Calculated properties

crystal	symmetry	theory	remark	result
Co4CsAs12	Im-3	r2SCAN meta-GGA	-	largest atomic magnetic moment 0.32 μ_B; net magnetization 0.04 T; unsigned degree of spin polarisation at EF 100 %; magnetic energy difference ΔE = E_other − EFM (lowest-energy other order) 16.2 meV per magnetic atom
HgPd9Na2	P4/mmm	r2SCAN meta-GGA	the magnetic order is undecided	largest atomic magnetic moment 0.18 μ_B; net magnetization 0.07 T; unsigned degree of spin polarisation at EF 8 %; magnetic energy difference ΔE = E_other − EFM (lowest-energy other order) 0.0 meV per magnetic atom
SnGa4PdPa	I4/mmm	r2SCAN meta-GGA	the magnetic order is undecided	largest atomic magnetic moment 0.41 μ_B; net magnetization 0.00 T; unsigned degree of spin polarisation at EF 0.00 %; magnetic energy difference ΔE = E_other − EFM (lowest-energy other order) 0.0 meV per magnetic atom
HfGdKO4	Cmcm	r2SCAN meta-GGA	-	largest atomic magnetic moment 6.83 μ_B; net magnetization 0.00 T; magnetic energy difference ΔE = E_other − EFM (lowest-energy other order) -3 meV per magnetic atom
Al4NiFe3	P4/mmm	r2SCAN meta-GGA	-	largest atomic magnetic moment 2.38 μ_B; net magnetization 0.00 T; unsigned degree of spin polarisation at EF 0.00 %
La12Cu11MnO36	P-1	HSE06 hybrid DFT	-	largest atomic magnetic moment 2.57 μ_B; net magnetization 0.07 T
Rb3MnRh2Hf4O14	P-1	r2SCAN meta-GGA	the magnetic order is undecided	largest atomic magnetic moment 3.26 μ_B; net magnetization 0.12 T; magnetic energy difference ΔE = E_other − EFM (lowest-energy other order) 0.0 meV per magnetic atom
Al8Co4Zr3	Fm-3m	r2SCAN meta-GGA	the magnetic order is undecided	largest atomic magnetic moment 0.30 μ_B; net magnetization 0.01 T; unsigned degree of spin polarisation at EF 14 %; magnetic energy difference ΔE = E_other − EFM (lowest-energy other order) 0.0 meV per magnetic atom
MoNaN2	P63/mmc	r2SCAN meta-GGA	the magnetic order is undecided	largest atomic magnetic moment 0.22 μ_B; net magnetization 0.14 T; unsigned degree of spin polarisation at EF 54 %; magnetic energy difference ΔE = E_other − EFM (lowest-energy other order) 0.0 meV per magnetic atom
SnNiP2S6	R3	r²SCAN+rVV10	-	largest atomic magnetic moment 1.42 μ_B; net magnetization 0.00 T; magnetic energy difference ΔE = E_other − EFM (lowest-energy other order) -13 meV per magnetic atom
V2Al3Y3O12	Ia-3d	HSE06 hybrid DFT	the magnetic order is undecided	largest atomic magnetic moment 1.56 μ_B; net magnetization 0.21 T; magnetic energy difference ΔE = E_other − EFM (lowest-energy other order) 0.0 meV per magnetic atom
ruthenium(VI) oxide (RuO3)	R-3c	r2SCAN meta-GGA	the magnetic order is undecided	largest atomic magnetic moment 0.58 μ_B; net magnetization 0.00 T; unsigned degree of spin polarisation at EF 0.00 %; magnetic energy difference ΔE = E_other − EFM (lowest-energy other order) -1.3 meV per magnetic atom
Cu2Y2O5	Pna21	r²SCAN+U	the magnetic order is undecided	largest atomic magnetic moment 0.67 μ_B; net magnetization 0.00 T; magnetic energy difference ΔE = E_other − EFM (lowest-energy other order) 0.0 meV per magnetic atom
In2AgTiZr4	I4/mcm	r2SCAN meta-GGA	the magnetic order is undecided	largest atomic magnetic moment 0.66 μ_B; net magnetization 0.29 T; unsigned degree of spin polarisation at EF 28 %; magnetic energy difference ΔE = E_other − EFM (lowest-energy other order) 1 meV per magnetic atom
CuMn2	C2/m	r2SCAN meta-GGA	-	largest atomic magnetic moment 3.64 μ_B; net magnetization 0.00 T; unsigned degree of spin polarisation at EF 0.00 %; magnetic energy difference ΔE = E_other − EFM (lowest-energy other order) -219 meV per magnetic atom
GaMn4Se8	F-43m	r²SCAN+rVV10	-	largest atomic magnetic moment 3.76 μ_B; net magnetization 0.62 T; unsigned degree of spin polarisation at EF 93 %; magnetic energy difference ΔE = E_other − EFM (lowest-energy other order) 31 meV per magnetic atom
Ta3Sn3Ga4S20	P1	r2SCAN meta-GGA	-	largest atomic magnetic moment 0.18 μ_B; net magnetization 0.00 T; magnetic energy difference ΔE = E_other − EFM (lowest-energy other order) -3 meV per magnetic atom
Ru5Sr6O18	R-3	r2SCAN meta-GGA	-	largest atomic magnetic moment 1.33 μ_B; net magnetization 0.00 T; unsigned degree of spin polarisation at EF 0.00 %; magnetic energy difference ΔE = E_other − EFM (lowest-energy other order) -51 meV per magnetic atom
CoTiGe2	Pbam	r2SCAN meta-GGA	the magnetic order is undecided	largest atomic magnetic moment 0.34 μ_B; net magnetization 0.00 T; unsigned degree of spin polarisation at EF 0.00 %; magnetic energy difference ΔE = E_other − EFM (lowest-energy other order) -1 meV per magnetic atom
VSb2I2	P-3m1	r²SCAN+D3	-	largest atomic magnetic moment 2.66 μ_B; net magnetization 0.00 T; magnetic energy difference ΔE = E_other − EFM (lowest-energy other order) -5 meV per magnetic atom
V6Sc2O9	C2/m	HSE06 hybrid DFT	-	largest atomic magnetic moment 2.13 μ_B; net magnetization 0.00 T; magnetic energy difference ΔE = E_other − EFM (lowest-energy other order) -277 meV per magnetic atom
Th5SrSb3	Pm	r²SCAN+rVV10	-	largest atomic magnetic moment 0.15 μ_B; net magnetization 0.01 T; unsigned degree of spin polarisation at EF 3 %; magnetic energy difference ΔE = E_other − EFM (lowest-energy other order) 30 meV per magnetic atom
Nb4Zr3Y4C8	C2/m	r2SCAN meta-GGA	the magnetic order is undecided	largest atomic magnetic moment 0.11 μ_B; net magnetization 0.06 T; unsigned degree of spin polarisation at EF 47 %
Au4Zr9C6	I4/mmm	r2SCAN meta-GGA	the magnetic order is undecided	largest atomic magnetic moment 0.20 μ_B; net magnetization 0.00 T; unsigned degree of spin polarisation at EF 0.00 %; magnetic energy difference ΔE = E_other − EFM (lowest-energy other order) -4 meV per magnetic atom
Ba6Mg21Al2	I4/mmm	r2SCAN meta-GGA	the magnetic order is undecided	largest atomic magnetic moment 0.03 μ_B; net magnetization 0.01 T; unsigned degree of spin polarisation at EF 1 %
TiVO3	R-3	r²SCAN+U	-	largest atomic magnetic moment 2.06 μ_B; net magnetization 0.00 T; magnetic energy difference ΔE = E_other − EFM (lowest-energy other order) -211 meV per magnetic atom
oP10-iron tetraboride	-	r2SCAN meta-GGA	the magnetic order is undecided	largest atomic magnetic moment 0.13 μ_B; net magnetization 0.06 T; unsigned degree of spin polarisation at EF 58 %; magnetic energy difference ΔE = E_other − EFM (lowest-energy other order) 1.8 meV per magnetic atom
ZnCa3C	Pm-3m	r2SCAN meta-GGA	-	largest atomic magnetic moment 0.27 μ_B; net magnetization 0.13 T; unsigned degree of spin polarisation at EF 4 %
Ni9Sr2B	P6/mmm	r2SCAN meta-GGA	the magnetic order is undecided	largest atomic magnetic moment 0.63 μ_B; net magnetization 0.22 T; unsigned degree of spin polarisation at EF 67 %; magnetic energy difference ΔE = E_other − EFM (lowest-energy other order) 2 meV per magnetic atom
W6VO12	R-3	r2SCAN meta-GGA	the magnetic order is undecided	largest atomic magnetic moment 1.87 μ_B; net magnetization 0.00 T; magnetic energy difference ΔE = E_other − EFM (lowest-energy other order) -10 meV per magnetic atom
Al2Tc	I4/mmm	r2SCAN meta-GGA	-	largest atomic magnetic moment 0.51 μ_B; net magnetization 0.22 T; unsigned degree of spin polarisation at EF 50 %; magnetic energy difference ΔE = E_other − EFM (lowest-energy other order) 4 meV per magnetic atom
RuTiCuO6	Cmmm	r²SCANh	the magnetic order is undecided	largest atomic magnetic moment 0.95 μ_B; net magnetization 0.00 T; magnetic energy difference ΔE = E_other − EFM (lowest-energy other order) -30 meV per magnetic atom